Simulation summary

1. Cd-substituted polar orthorhombic Hf₀.₅Zr₀.₅O₂ with Cd on 6.25% of cation sites and 3.12% of the O sites vacant to compensate it, cell relaxed to zero stress, single Hf₁₅Zr₁₅Cd₂O₆₂ SQS, lowest-energy polarization inversion path found with no imposed uniformity, 32 f.u.: HSE06 on r2SCAN+rVV10 geometries calculated E_g (at the transition state) 4.70 eV
2. rutile TiO₂ with 1 Ti replaced by Hf in a supercell of 8 formula units, coherent (101) epilayer on MoO₂ substrate, SG P1: HSE06 on r2SCAN+rVV10 geometries (remark: not checked against measurements; for one orientation of the dopants) calculated E_g 3.67 eV
3. perovskite SrTiO3 with 7 Hf for Ti in 8 formula units, one quasi-random cell, stress-free, space group P-1: DD-PBE0 on r2SCAN+rVV10 geometries (remark: not checked against measurements) calculated E_g 5.20 eV
4. wurtzite AlN with Ca on 16.7% of the cation sites and Hf on 16.7% of the cation sites, (0001) film at -3% biaxial strain, one quasi-random Al32Ca8Hf8N48 cell: HSE06 on r2SCAN+rVV10 geometries (remark: this method missed its lab check) calculated E_g (counting any defect levels) 2.95 eV